First-principles data

r2SCAN+rVV10 gives monoclinic O<sub>6</sub>ThTiZr (space group Cm) (uniaxial strain ε = -1.6% along [100]) (remark: doubtful) an average electron effective mass of 3.68 mₑ.